Hf2ZrTiN4 (P3m1)
functional: PET-OMAD-S (machine-learned potential)
energy of formation: -1.88 eV/atom

BaSc2S2Se2 (Cccm)
functional: r²SCAN
volume: 30.4 Å³/atom